Simulation summary

Cl bound to the N vacancy in Ti2CN (space group I4_1/amd, #141) (Cl with 6 Ti + 8 C + 4 N neighbours) was studied in RPBE on rescaled r²SCAN geometries (remark: not checked against measurements; the lowest interstitial has a host atom off its site, which may take a high barrier to reach; in the undisturbed crystal it would dissolve less, bind to vacancies much more strongly and perhaps move faster; the small cell strains the interstitial, raising its energy), where its vacancy trapping energy of interstitial chlorine neglecting zero-point energy (positive when trapping is favorable) equals 5.30 eV and its Eb(Cl–vacancy) for interstitial Cl (positive = bound, incl. r²SCAN ZPE) equals 5.30 eV.
Cl bound to the W vacancy in tungsten carbide (space group P-6m2, #187) (Cl adjacent to 5 W and 5 C, with off-site displacement of host C) was studied in PBEsol on rescaled r²SCAN geometries (remark: not checked against measurements; the small cell strains the interstitial, raising its energy), where its vacancy trapping energy of interstitial chlorine neglecting zero-point energy (positive when trapping is favorable) equals 6.66 eV and its Eb(Cl–vacancy) for interstitial Cl (positive = bound, incl. r²SCAN ZPE) equals 6.67 eV.